PBEsol run on hexagonal MoZr₆Sb₂ (P6̄2m), wavelength: 633, thickness: 10 finished: CIE b* = 3, C* value in CIELAB colour space = 4, fraction of incident solar radiation absorbed by a flat surface = 40 %, luminous transmittance in daylight (10 nm film) = 20 %, hyperbolic bandwidth = 0.00 eV, reflectance contrast between polarisations at 633 nm = 4 points
r2SCAN run on LiPbBiF8 (I-4) finished: cell volume per atom = 13.6 A^3/atom
r2SCAN run on monoclinic NbTlO₄ (P2/c) finished: total magnetic moment per atom = 0.00 μ_B/atom
DD-r2SCANH with spin-orbit coupling run on monoclinic Ca₄PBr₅ (C2/m) finished: offset of the lowest direct gap above the band gap computed with DD-r²SCANH = 0.03 eV
r2SCAN's bands fitted to HSE06's (with spin-orbit coupling) run on monoclinic Al₂ZnAs₄ (P2₁), temperature: 300, bands: hse06, carriers: holes, doping: 19 finished: bandgap of the input band structure (HSE06 with SOC) = 1.77 eV
HSE06 run on rhombohedral HgK₄P₂ (R3̄m) finished: computed band gap = 1.69 eV
r2SCAN run on tetragonal Al₂TeS₄ (I4/m) finished: high-frequency dielectric constant ε∞ = 6.50
r2SCAN run on tetragonal AuRb (P4₂/mmc) finished: D_calc = 6.02 g/cc, energy relative to the most stable decomposition products = 102 meV/atom, cohesive energy (E_coh) = 2.31 eV per atom, DOS(EF) = 0.41 per eV per atom [measured: AuRb (CsCl type, Pm-3m): density 6.78 g/cm³]
anisotropic Eliashberg theory in PBEsol run on hexagonal RhH₂ (P6₃mc) finished: critical temperature within the anisotropic Migdal–Eliashberg formalism = 0.3 K
r2SCAN run on trigonal PbGeTeO₆ (P312) finished: largest principal effective mass of holes = 0.97 mₑ, separation ΔE between the top valence band and the next lower band at the hole band edge = 1.48 eV, minimum interband spacing to the next-higher band over near-edge electron states = 2.69 eV, smallest energy separation to the next band among states near the valence band maximum = 1.33 eV, magnitude of the exchange splitting of the conduction band edge = 0.00 eV, abs(Ev↑ − Ev↓) = 0.00 eV
r2SCAN run on LiVO3 (R-3c) finished: D_calc = 3.87 g/cc, cohesive energy (E_coh) = 5.35 eV per atom [measured: LiVO3 (C2/c): density 3.005 g/cm³ (single crystal, Archimedes)]
r2SCAN run on cubic RuTc₃ (Pm3̄m) finished: formation energy = 0.04 eV per atom
HSE06 with spin-orbit coupling run on monoclinic WBiLaO₆ (Pc) finished: HSE06 linear spin-splitting constant α_VBM = 0.22 eV Å, HSE06 overall share of conduction-band-edge spins along a single axis = 100 %, direct–fundamental bandgap difference ΔEg in HSE06 with SOC = 0.34 eV, HSE06 overall share of valence-band-edge spins along a single axis = 98 %, valence-band-edge valley splitting calculated with HSE06 = 0.000 meV
r2SCAN run on AgCrGeS4 (Imma) finished: cell volume per atom = 19.1 A^3/atom
r2SCAN run on monoclinic Sc₂Se₃ (C2/m) finished: total magnetic moment per atom = 0.00 μ_B/atom
r2SCAN+rVV10 run on BiAlS3 (Ama2) finished: mean conduction-band effective mass parallel to the layers = 0.77 mₑ
PBE run on tetragonal Ni₂Ti₂B₃C₂ (I4/mmm) finished: total magnetic moment per atom = 0.00 μ_B/atom
r2SCAN run on tetragonal CuPN₂ (I4̄2d) finished: computed Eg (direct) = 2.38 eV
G0W0 with spin-orbit coupling run on monoclinic In₂ZnSeS₃ (P2₁/m) finished: computed band gap = 2.39 eV
r2SCAN run on LaTmO3 (Pnma) finished: εs = 31.8
r2SCAN run on orthorhombic AlLiO₂ (Fmm2) finished: formation energy = -2.80 eV per atom [measured: AlLiO2 (phase not stated): formation enthalpy -284.5 kcal/mol, or -3.084 eV/atom]
r2SCAN run on tetragonal MgSr₂Si (P4/nmm) finished: total magnetic moment per atom = 0.00 μ_B/atom
B3LYP run on Cu3Cl4 (I-42m) finished: total magnetic moment per atom = 0.02 μ_B/atom
r2SCAN+rVV10 run on MnGeTe2 (Pm) finished: total magnetic moment per atom = 0.00 μ_B/atom